First-principles data

| Formula | Functional | Net magnetic moment [μB per atom] |
|---|---|---|
| chalcopyrite-type zinc germanium phosphide | r2SCAN | 0.00 |